Calculated properties

The reaction AlMe3 → AlMe2* + Me* (dissociative adsorption) on bare monoclinic WO3(001) (1.08 nm² cell) was studied in RPBE//r2SCAN+rVV10 (remark: not checked against measurements), where its reaction energy from separated reactants to product equals 1.28 eV.

The etch step (*Ge)GeF3 → *GeF + GeF2(g) (GeF2 leaving) on hydrogen-terminated germanium (111) with one Ge-H bond per top-layer atom (1.25 nm² supercell) was studied in HSE06-D3(BJ)//r2SCAN+rVV10 with a ωB97M-V cluster correction (remark: r2SCAN+rVV10 missed its lab check on desorption), where its ΔEr (final state: separated products) equals 1.04 eV.

Within PBE0-D3(BJ) on r2SCAN+rVV10 geometries, the reaction Si-O + NH3 → Si-NH2 + H-O of one molecule with one Si-O bond in amorphous Y2Si2O7 (mean over 3 typical bonds) (remark: the same calculation in r2SCAN+rVV10 missed its lab check on reaction energies; a learned potential made the glass; the search is unsure in glasses with a metal; at some sites it includes a lasting rearrangement of the glass) is found to have an energy change on reaction, starting from the free gas and the gas-free glass (negative when favoured) of 1.13 eV.

Within rev-vdW-DF2, CH3OH* → CH3O* + H* on Ir(211) precovered with 9.1 CO/nm² (1.09 nm² surface supercell) (remark: not checked against measurements) is found to have an energy change of the surface reaction, each species adsorbed on its own of 0.43 eV.

Within rev-vdW-DF2 on r2SCAN+rVV10 geometries, the reaction Al-O + NH3 → Al-NH2 + H-O of one molecule with one Al-O bond in amorphous Al3O3N network (for a single 1.98 Å bond selected for its low transition-state energy, attacked Al coordinated by 4 O and 1 N, leaving O by 3 Al at 89° and 138° to that bond) (remark: the same calculation in r2SCAN+rVV10 missed its lab check on reaction energies; a learned potential made the glass; other bonds change too; the search is unsure in glasses with a metal; the attacked bond doesn't fully break) is found to have an energy change on reaction, starting from the free gas and the gas-free glass (negative when favoured) of 0.77 eV.

the surface reaction H2O* + Cl* → HCl* + OH* on an Al/Cu-terminated θ-CuAl2(101) slab was studied in r2SCAN+rVV10//rev-vdW-DF2 (remark: not checked against measurements), where its energy change of the surface reaction, each species adsorbed on its own equals 0.77 eV.

Within r2SCAN+rVV10//rev-vdW-DF2, the splitting of adsorbed CH3CH2CHC into adsorbed CH3CHCHC and one hydrogen adatom on the silicon-terminated (10-11) plane of hexagonal MoSi2 (remark: not checked against measurements) is found to have an energy change of the surface reaction, each species adsorbed on its own of -0.02 eV.

Within r2SCAN+rVV10//rev-vdW-DF2, AlH2(CH2CHCH2)(ads) → AlH2(ads) + CH2CHCH2(ads) on NiAl(100) with Al termination (remark: this method puts whole depositions too far uphill) is found to have an energy change of the surface reaction, each species adsorbed on its own of -0.40 eV.

the reaction cyclo[CH(CH3)CH2CH2CH2CH2]* → cyclo[C(CH3)CH2CH2CH2CH2]* + H* on Sc/Si-terminated ScSi(010) (axes c < a < b) was studied in r2SCAN+rVV10//rev-vdW-DF2 (remark: not checked against measurements), where its energy change of the surface reaction, each species adsorbed on its own equals 0.07 eV.

Within r2SCAN+rVV10//rev-vdW-DF2, SiH2F* → SiH2* + F* on Si-terminated HfSi(210) (b < c < a) (remark: not checked against measurements) is found to have an energy change of the surface reaction, each species adsorbed on its own of -0.33 eV.

Within r2SCAN+rVV10, the etch step (*O)SiF3 + HF(g) → *OH + SiF4(g) (HF breaking the last Si-O back bond, with a neighbouring group of the surface as the proton's relay; once the site has reacted with 2 HF) on (10-10) face of α-quartz SiO2 carrying 7.6 vicinal silanol groups per nm² (1.31 nm² supercell) (remark: not checked against measurements; other bonds change too) is found to have an E(separated products) − E(separated reactants) of 0.03 eV and an E(adsorbed products) − E(separated reactants) of -0.37 eV.

Within rev-vdW-DF2, Mo(HBr)(NH2)Br* dissociation to Mo(NH2)Br* + HBr* on β-Mo2N(001) (Mo/N termination) (remark: this method puts whole depositions too far uphill; the program warned about an electronic state) is found to have an energy change of the surface reaction, each species adsorbed on its own of -0.06 eV.

The etch step HF(g) → F (on 1 Hf) + H (on 1 O), with the surface's H-O formed, and O-H parted (HF splitting its H-F bond, starting over Hf and O) on (-111) surface of hydroxylated monoclinic HfO2, 2.3 bridging and 2.3 terminal OH/nm² (surface unit cell of 1.31 nm²) was studied in ωB97M-V//r2SCAN+rVV10 (remark: not checked against measurements), where its reaction energy relative to the separated reactants equals -1.69 eV.

the reaction H2* + Cl* → HCl* + H* on Rh(211) precovered with 5.6 Cl per nm² (1.07 nm² cell) was studied in r2SCAN+rVV10//rev-vdW-DF2 (remark: not checked against measurements; the slab's lower magnetic state isn't used), where its energy change of the surface reaction, each species adsorbed on its own equals 0.13 eV.

The reaction PH2C(CH3)3(g) → PH2* + C(CH3)3* (dissociative adsorption; PH2 goes to the Si rest atom and C(CH3)3 to the Si adatom) at an adatom and the nearest rest atom (bare Si and bare Si) on clean Si(111)-2×2 with adatoms (1.54 nm² cell) was studied in rev-vdW-DF2//r2SCAN+rVV10 (remark: not checked against measurements), where its reaction energy from separated reactants to product equals -2.25 eV.

dissociation of adsorbed SiIOC(CH3)(CHC(CH3)(O)) into adsorbed SiOC(CH3)(CHC(CH3)(O)) and an adsorbed I atom on the Co/Si-terminated (110) surface of CoSi2 was studied in RPBE//rev-vdW-DF2 (remark: not checked against measurements), where its energy change of the surface reaction, each species adsorbed on its own equals -0.18 eV.

Within rev-vdW-DF2, the CH3CH2CH2CH3* → CH3CH2CH2CH2* + H* step on a η2-CuAl(001) slab with Al/Cu termination, Miller indices referred to axes b < c < a (remark: not checked against measurements) is found to have an energy change of the surface reaction, each species adsorbed on its own of -0.02 eV.

the reaction Ti(N(CH3)2)2Cl2* + Si* → Ti(N(CH3)2)2Cl* + SiCl* on Si/Ti-terminated Ti5Si3(0001) was studied in r2SCAN+rVV10//rev-vdW-DF2 (remark: this method puts whole depositions too far uphill; run without spin, with rev-vdW-DF2's change with spin added; the program warned about an electronic state), where its energy change of the surface reaction, each species adsorbed on its own equals 0.24 eV.

the elementary step Ni(CH2CHCH2)2* → Ni(CH2CHCH2)* + CH2CHCH2* on Ni-terminated δ-phase Ni2Si(100) (b < a < c setting) was studied in r2SCAN+rVV10//rev-vdW-DF2 (remark: this method puts whole depositions too far uphill), where its energy change of the surface reaction, each species adsorbed on its own equals -0.39 eV.

Within RPBE//rev-vdW-DF2, the reaction Al(CH3CH(CH2)CH3)3Cl* + ZrCp2Cl* → Zr(CH3CH(CH2)CH3)Cp2Cl* + Al(CH3CH(CH2)CH3)2Cl* on Al-terminated D023-ZrAl3(110) (remark: this method puts whole depositions too far uphill) is found to have an energy change of the surface reaction, each species adsorbed on its own of 0.25 eV.

Within RPBE//r2SCAN+rVV10, the etch step *TaF2 + *F → TaF3(g) (the Ta is an adatom, and takes F from the terrace) on Ta(110) with 7.3 F per nm² on its terrace (1.23 nm² cell) (remark: not checked against measurements; a structure isn't fully relaxed) is found to have a net reaction energy after product desorption of 2.39 eV, a desorption energy of the product molecule of 1.80 eV and an E_des of the product from its lowest-energy adsorbed state found of 2.28 eV.

Within RPBE//r2SCAN+rVV10, the reaction C2H5* + H* → C2H6(g) (recombinative desorption) at a threefold atom at the trench's edge and the dimer atom that it bears (In-C2H5 and As-H) on β2(2×4) InAs (001) slab with an otherwise bare surface (surface cell area 2.96 nm²) (remark: not checked against measurements) is found to have an energy of reaction to the separated products of -0.87 eV, a ΔE(ads. products), pre-desorption reaction energy of -0.67 eV and a desorption energy E_des (gaseous product) of -0.20 eV.

Within r2SCAN+rVV10//rev-vdW-DF2, the Langmuir–Hinshelwood step SiH4* + Cl* → SiH3* + HCl* on Cl-precovered (9.5 Cl per nm²), Si-terminated NiSi2(111) (1.15 nm² surface supercell) (remark: not checked against measurements; the surface itself rearranges; the layer rearranges into a higher form than its reference, and a lower one may exist) is found to have an energy change of the surface reaction, each species adsorbed on its own of 0.62 eV.

Within RPBE//rev-vdW-DF2, the reaction cyclo[C(CO)CHCHCHCH]* → cyclo[C(CO)CCHCHCH]* + H* on Pt(111) (remark: not checked against measurements) is found to have an energy change of the surface reaction, each species adsorbed on its own of 0.54 eV.

Within r2SCAN+rVV10//rev-vdW-DF2, Hf(NH2)Br2(a) → Hf(NH2)Br(a) + Br(a) on HfN(100)-Hf/N (remark: this method puts whole depositions too far uphill) is found to have an energy change of the surface reaction, each species adsorbed on its own of -0.08 eV.

Within PBE0-D3(BJ) on r2SCAN+rVV10 geometries, the reaction In-O + NH3 → In-NH2 + H-O of one molecule with one In-O bond in amorphous In2O3 network (one 2.15 Å bond taken as a low-product site, its attacked In bound to 6 O and its leaving O bound to 4 In at 95°, 103° and 124° to the bond) (remark: the same calculation in r2SCAN+rVV10 missed its lab check on reaction energies; a learned potential made the glass; other bonds change too; the search is unsure in glasses with a metal) is found to have an energy change on reaction, starting from the free gas and the gas-free glass (negative when favoured) of -0.28 eV.

HCOOH* → COOH* + H* on Ru(0001) precovered with 5.9 CH3/nm² (1.02 nm² surface supercell) was studied in r2SCAN+rVV10//rev-vdW-DF2 (remark: not checked against measurements), where its energy change of the surface reaction, each species adsorbed on its own equals -0.89 eV.

Within RPBE//r2SCAN+rVV10, the reaction O-GaEt2* + O → O-GaEt(CH2CH2)* + OH (hydrogen abstraction by a radical; following O-H* + GaEt3 → O-GaEt2* + C2H6; the grafted Ga is bonded to one O and one OH of the surface) on hydroxylated β-Ga2O3(010) with 5.8 terminal and 5.8 bridging OH/nm² (surface cell area 1.37 nm²) (remark: not checked against measurements) is found to have an energy of reaction between isolated reactants and isolated products of -0.52 eV.

Within RPBE//r2SCAN+rVV10, the etch step ClF3(g) → ClF (near the surface, with no covalent bond to it) + 2 F (each on 1 Ti), with the surface's O-O formed, and Ti-O parted (ClF3 breaking its Cl-F bond) on clean (001) surface of anatase TiO2 (surface unit cell of 1.28 nm²) (remark: not checked against measurements; other bonds change too; the surface is metastable, as it has a lower form) is found to have a reaction energy relative to the separated reactants of -2.42 eV.

The etch step *Ti + *Br → TiBr(g) (the Ti is an adatom, and takes Br from the terrace) on Br-covered Ti(0001) (0.8 Br atoms per nm² on the terrace) (surface unit cell of 1.19 nm²) was studied in r2SCAN+rVV10 (remark: not checked against measurements; r2SCAN+rVV10's magnetism here may be an artefact; the open-shell product is less sure), where its net reaction energy after product desorption equals 4.56 eV and its desorption energy of the product molecule equals 4.59 eV.

Within r2SCAN+rVV10, the etch step SF4(g) → F (on 3 Mo) + SF3 (near the surface, with no covalent bond to it) (SF4 breaking its S-F bond) on single-layer MoS2 with 1 of every 16 top-layer S atoms removed (1.40 nm² supercell) (remark: not checked against measurements; the path was followed in a higher electronic state) is found to have a product energy relative to the separated reactants of -0.77 eV.

Within ωB97M-V//r2SCAN+rVV10, the ligand transfer F* + HBr → Br* + HF, which hands Br to a top Al atom (originally bonded to 5 F) on α-AlF3(01-12) at its fivefold-coordinated site (surface unit cell of 1.92 nm²) (remark: not checked against measurements; the ligand ends on another atom) is found to have a ΔE_rxn from the most strongly bound state found to the separated products of 1.51 eV.